According to HSE, the Li(Ga)–Cl(O) pair in β-Ga₂O₃ in C2/m (charge 0, spin 1/2, on the Ga site with 4 O at a mean 1.84 Å and the O site with 3 Ga at a mean 1.91 Å, about C1 symmetry, nucleus: Li with 3 O at 1.78 to 1.88 Å and 1 Cl at 2.27 Å, part of the defect, 1.88 Å from the atom with the most spin) has a ⁷Li principal hyperfine coupling constant of smallest magnitude of 2.34 MHz, a ⁷Li A-tensor eigenvalue with the second-largest absolute value of -6.06 MHz and a ⁷Li A-tensor eigenvalue with the largest absolute value of -7.08 MHz.